Calculated properties

Within MVS, Sn2Ge3STe4 in Cm is found to have an onset of strong absorption (10 per μm) of 0.927 eV, a reflectance at 589 nm of 60.77 %, a refractive index at 589 nm of 4.744, an extinction coefficient at 589 nm of 3.922, a refractive index at 193 nm of 1.374 and an extinction coefficient at 193 nm of 2.090.
Within B1WC, CsAsF4 in C2 is found to have an onset of strong absorption (10 per μm) of 6.470 eV, a reflectance at 589 nm of 3.983 %, a refractive index at 589 nm of 1.499, an extinction coefficient at 589 nm of 0.000, a refractive index at 193 nm of 1.812 and an extinction coefficient at 193 nm of 0.127.
Mg2AgGaS4 in Fmm2 was studied in DFT-PBEsol, where its onset of strong absorption (10 per μm) equals 3.128 eV, its reflectance at 589 nm equals 20.95 %, its refractive index at 589 nm equals 2.688, its extinction coefficient at 589 nm equals 0.012, its refractive index at 193 nm equals 2.647 and its extinction coefficient at 193 nm equals 1.632.
Ir4As4Te3Se in R3 was studied in HLE16, where its onset of strong absorption (10 per μm) equals 1.387 eV, its reflectance at 589 nm equals 52.87 %, its refractive index at 589 nm equals 5.184, its extinction coefficient at 589 nm equals 2.398, its refractive index at 193 nm equals 1.631 and its extinction coefficient at 193 nm equals 2.333.
Within DFT-r2SCAN, KTl2AgH4 in Imm2 is found to have an onset of strong absorption (10 per μm) of 2.305 eV, a reflectance at 589 nm of 29.67 %, an extinction coefficient at 589 nm of 0.361, a refractive index at 193 nm of 1.155 and an extinction coefficient at 193 nm of 1.217.
Sr3Al3SiGeNbO14 in P3 was studied in DD-PBE0, where its onset of strong absorption (10 per μm) equals 6.823 eV, its reflectance at 589 nm equals 6.777 %, its refractive index at 589 nm equals 1.704, its extinction coefficient at 589 nm equals 0.000, its refractive index at 193 nm equals 1.997 and its extinction coefficient at 193 nm equals 0.000.
Within DSH, CdHfO3 in R-3 is found to have an onset of strong absorption (10 per μm) of 6.174 eV, a reflectance at 589 nm of 9.971 %, a refractive index at 589 nm of 1.923, an extinction coefficient at 589 nm of 0.000, a refractive index at 193 nm of 2.368 and an extinction coefficient at 193 nm of 0.199.
Ba2ZnAsSb in Cmc2_1 was studied in DFT-PBEsol, where its onset of strong absorption (10 per μm) equals 1.268 eV, its reflectance at 589 nm equals 42.64 %, its refractive index at 589 nm equals 4.013, its extinction coefficient at 589 nm equals 1.690, its refractive index at 193 nm equals 1.046 and its extinction coefficient at 193 nm equals 1.869.
MgAsSe3 in R-3 was studied in rev-vdW-DF2, where its onset of strong absorption (10 per μm) equals 1.488 eV, its reflectance at 589 nm equals 35.28 %, its refractive index at 589 nm equals 3.322, its extinction coefficient at 589 nm equals 1.360, its refractive index at 193 nm equals 2.078 and its extinction coefficient at 193 nm equals 1.917.
Indium on the gallium site (InGa) in CuGa2AsS2 in I-4m2 (substitution level 1/10) was studied in DFT-PBEsol, where its onset of strong absorption (10 per μm) equals 1.542 eV, its reflectance at 589 nm equals 30.64 %, its refractive index at 589 nm equals 3.361, its extinction coefficient at 589 nm equals 0.605, its refractive index at 193 nm equals 1.632 and its extinction coefficient at 193 nm equals 2.507.
MgSbSe3 in R-3 was studied in r2SCAN+D3(BJ), where its onset of strong absorption (10 per μm) equals 1.707 eV, its reflectance at 589 nm equals 36.38 %, its refractive index at 589 nm equals 3.555, its extinction coefficient at 589 nm equals 1.267, its refractive index at 193 nm equals 1.992 and its extinction coefficient at 193 nm equals 1.983.
K3NaH4S4 in P1 was studied in DD-r2SCANH, where its onset of strong absorption (10 per μm) equals 7.142 eV, its reflectance at 589 nm equals 4.178 %, its refractive index at 589 nm equals 1.514, its extinction coefficient at 589 nm equals 0.000, its refractive index at 193 nm equals 1.802 and its extinction coefficient at 193 nm equals 0.119.
Within DFT-PBEsol, ScGa3Al2N6 in P2 (remark: doubtful: it relaxed to a cell whose proportions differ from the given one's by over 8%) is found to have an onset of strong absorption (10 per μm) of 3.778 eV, a reflectance at 589 nm of 19.22 %, a refractive index at 589 nm of 2.562, an extinction coefficient at 589 nm of 0.000, a refractive index at 193 nm of 2.348 and an extinction coefficient at 193 nm of 1.875.
AlIn2Ga3PAs5 in R3 was studied in r2SCANh, where its onset of strong absorption (10 per μm) equals 2.623 eV, its reflectance at 589 nm equals 31.14 %, its refractive index at 589 nm equals 3.518, its extinction coefficient at 589 nm equals 0.154, its refractive index at 193 nm equals 1.733 and its extinction coefficient at 193 nm equals 2.951.
Within MS-PBEl, sulfur on the tellurium site (STe) in Na3TeF in Pm-3m (substitution level 1/8) is found to have an onset of strong absorption (10 per μm) of 4.072 eV, a reflectance at 589 nm of 12.03 %, a refractive index at 589 nm of 2.062 and an extinction coefficient at 589 nm of 0.000.
Zn2SiO4 in I-42d was studied in DFT-PBEsol, where its onset of strong absorption (10 per μm) equals 4.365 eV, its reflectance at 589 nm equals 9.975 %, its refractive index at 589 nm equals 1.923, its extinction coefficient at 589 nm equals 0.000, its refractive index at 193 nm equals 2.090 and its extinction coefficient at 193 nm equals 0.381. In experiments on Zn2SiO4 (willemite, R-3), the refractive index is 1.7 (at 589 nm).
Within r2SCAN+rVV10, LiCuRuBr6 in R3 is found to have an onset of strong absorption (10 per μm) of 0.312 eV, a reflectance at 589 nm of 18.09 %, a refractive index at 589 nm of 2.418, an extinction coefficient at 589 nm of 0.355, a refractive index at 193 nm of 1.887 and an extinction coefficient at 193 nm of 0.523.
Within TM, B20 OsSi is found to have an onset of strong absorption (10 per μm) of 0.947 eV, a reflectance at 589 nm of 47.50 %, a refractive index at 589 nm of 4.583, an extinction coefficient at 589 nm of 1.935, a refractive index at 193 nm of 3.218 and an extinction coefficient at 193 nm of 2.406.
Lu4Te3S3O in C2 was studied in DFT-PBEsol, where its onset of strong absorption (10 per μm) equals 1.385 eV, its refractive index at 589 nm equals 3.251, its extinction coefficient at 589 nm equals 0.849, its refractive index at 193 nm equals 1.914 and its extinction coefficient at 193 nm equals 2.136.
Within DFT-PBEsol, stannite Cu2CdGeS4 is found to have an onset of strong absorption (10 per μm) of 1.521 eV, a reflectance at 589 nm of 27.27 %, a refractive index at 589 nm of 2.874, an extinction coefficient at 589 nm of 0.893, a refractive index at 193 nm of 2.254 and an extinction coefficient at 193 nm of 1.910.
Na3PS4 in Pmn2_1 was studied in TPSS, where its onset of strong absorption (10 per μm) equals 4.273 eV, its reflectance at 589 nm equals 11.38 %, its refractive index at 589 nm equals 2.018, its extinction coefficient at 589 nm equals 0.000, its refractive index at 193 nm equals 1.933 and its extinction coefficient at 193 nm equals 0.923.
Within LAK, RbC3O3 in C2/m is found to have an onset of strong absorption (10 per μm) of 1.270 eV, a reflectance at 589 nm of 47.78 %, a refractive index at 589 nm of 0.875, an extinction coefficient at 589 nm of 1.786, a refractive index at 193 nm of 1.284 and an extinction coefficient at 193 nm of 0.033.
Within DFT-PBEsol, Pb8Se3S5 in P2/m is found to have an onset of strong absorption (10 per μm) of 1.255 eV, a reflectance at 589 nm of 53.02 %, a refractive index at 589 nm of 5.653, an extinction coefficient at 589 nm of 1.967, a refractive index at 193 nm of 1.014 and an extinction coefficient at 193 nm of 1.485.
Within DFT-HSE06, YScTa2O8 in P2 is found to have an onset of strong absorption (10 per μm) of 6.168 eV, a reflectance at 589 nm of 11.59 %, a refractive index at 589 nm of 2.032, an extinction coefficient at 589 nm of 0.000, a refractive index at 193 nm of 3.015 and an extinction coefficient at 193 nm of 0.503.
Within r2SCAN-L, Sr2SnPbH12 in R-3 is found to have an onset of strong absorption (10 per μm) of 2.341 eV, a reflectance at 589 nm of 24.07 %, a refractive index at 589 nm of 2.902, an extinction coefficient at 589 nm of 0.249, a refractive index at 193 nm of 1.711 and an extinction coefficient at 193 nm of 1.585.
Li4SrBi2 in C2/m was studied in DFT-HSE06, where its onset of strong absorption (10 per μm) equals 2.108 eV, its reflectance at 589 nm equals 39.96 %, its refractive index at 589 nm equals 4.386, its extinction coefficient at 589 nm equals 0.462, its refractive index at 193 nm equals 0.831 and its extinction coefficient at 193 nm equals 2.005.
Within DFT-PBEsol, CsTlK2S2 in Pmn21 is found to have an onset of strong absorption (10 per μm) of 2.307 eV, a reflectance at 589 nm of 24.95 %, a refractive index at 589 nm of 2.989, an extinction coefficient at 589 nm of 0.135, a refractive index at 193 nm of 1.453 and an extinction coefficient at 193 nm of 1.002.
Within LAK, SnSTe in P21/c is found to have an onset of strong absorption (10 per μm) of 2.120 eV, a reflectance at 589 nm of 29.29 %, a refractive index at 589 nm of 3.291, an extinction coefficient at 589 nm of 0.451, a refractive index at 193 nm of 1.824 and an extinction coefficient at 193 nm of 1.894.
HfZr3O8 in I-42m was studied in DFT-PBEsol, where its onset of strong absorption (10 per μm) equals 4.508 eV, its reflectance at 589 nm equals 17.59 %, its refractive index at 589 nm equals 2.445, its extinction coefficient at 589 nm equals 0.000, its refractive index at 193 nm equals 2.644 and its extinction coefficient at 193 nm equals 1.034.
Within DFT-HSE06, Sr4SnS5 in I4/m is found to have an onset of strong absorption (10 per μm) of 2.150 eV, a refractive index at 193 nm of 1.802 and an extinction coefficient at 193 nm of 1.182.
TlLaIn2Cl6 in R3 was studied in DFT-r2SCAN (remark: doubtful: it relaxed to a cell whose proportions differ from the given one's by over 8%), where its onset of strong absorption (10 per μm) equals 3.775 eV, its reflectance at 589 nm equals 12.05 %, its refractive index at 589 nm equals 2.063, its extinction coefficient at 589 nm equals 0.000, its refractive index at 193 nm equals 1.993 and its extinction coefficient at 193 nm equals 1.537.
Within DFT-r2SCAN, Tl2CdTiO4 in I-4 is found to have an onset of strong absorption (10 per μm) of 2.884 eV, a reflectance at 589 nm of 18.04 %, a refractive index at 589 nm of 2.476, an extinction coefficient at 589 nm of 0.000, a refractive index at 193 nm of 2.197 and an extinction coefficient at 193 nm of 1.405.